{"formula": "NbSe2Br2", "sg": "C2/m", "case": "+3.6% biaxial strain in the (001) plane, other dimensions held", "xc": "PBE+D3(BJ)", "remark": "doubtful", "m_h* (harmonic average over directions) [m_0]": 1.569}
{"formula": "mercurous sulfate", "sg": "P2/c", "xc": "vdW-DF2", "m_h* (harmonic average over directions) [m_0]": 0.470}
{"formula": "SrHfCo2Ga10", "sg": "Pmmm", "xc": "DFT-PBE", "ΔH_f [eV/atom]": -0.30}
{"formula": "Pd4Au3Ag2In3", "sg": "P-3m1", "case": "at 6 GPa", "xc": "DFT (r2SCAN)", "mean atomic volume [Å3/atom]": 16.6}
{"formula": "TaNbO4", "sg": "Cmmm", "case": "pressure: 6 GPa", "xc": "SevenNet-0 (machine-learned potential)", "mean atomic volume [Å3/atom]": 11.8}
{"formula": "BiSbSTe2", "case": "nanosheet, biaxial in-plane strain ε = -0.5%", "xc": "revPBE", "strain energy per atom [meV/atom]": 0.423, "avg. in-plane σ_2D (tension > 0) [N/m]": -0.427}
{"formula": "Pb4Ge3Sn", "sg": "R3m", "xc": "SCAN", "DOS within ~0.2 eV of E_F [states/eV per atom]": 0.191}
{"formula": "La2MoN2O2", "sg": "P-6m2", "case": "pressure: 10 GPa", "xc": "DFT-PBE", "remark": "doubtful", "spin polarization near the Fermi level [%]": -27.82}